Computed values

r2SCAN+rVV10 run on (101)-oriented alpha-cristobalite SiO2 with 4.9 Q3 Si-OH surface sites per nm², band of the rock of CH2 bonded to C and N (mixed with the rock of CH3 bonded to C; the lower in wavenumber of 2 such; 2 modes per cell) at the reacting site after the step O-SiMe3* + SiH2(NEt2)2 → O-SiH2(NEt2)* + SiMe3(NEt2) (earlier: SiMe3(NMe2) binds at O-H and loses NMe2 as HNMe2), 1.6 nm² supercell (remark: not checked against measurements; the product may have lower forms) finished: out-of-plane IR intensity per cell = 3.9 km/mol
rev-vdW-DF2 run on otherwise hydrogen-terminated Si(110) surface, band of the bend of SiH bonded to Ge and two Si (2 modes per cell) at the reacting site after the step SiH2Cl2(g) → SiH2Cl* + Cl* (at two bonded surface atoms (bare Si and bare Ge)), 1.3 nm² supercell (remark: not checked against measurements; the product may have lower forms) finished: out-of-plane IR intensity per cell = 1.9 km/mol
rev-vdW-DF2 run on hydroxylated m-HfO2(-111) (2.3 terminal OH and 2.3 μ-OH per nm²), band of the bend of OH bonded to two Hf (the 3rd highest in wavenumber of 4 such; one mode per cell) at the reacting site after the step O-H* + Si(nPr)Cl3 → O-Si(nPr)Cl2* + HCl, 1.3 nm² supercell (remark: not checked against measurements; the product may have lower forms) finished: out-of-plane IR intensity per cell = 4.9 km/mol
PBEsol run on β-Si3N4(0001) with surface densities of 6.0 nm⁻² for OH and 6.0 nm⁻² for NH, band of the N-H stretch of hydrogen-bonded NH bonded to two Si (2 modes per cell) at the reacting site before the step O-H* + HfCl4 → O-HfCl3* + HCl, 1.5 nm² supercell (remark: not checked against measurements) finished: out-of-plane IR intensity per cell = 10 km/mol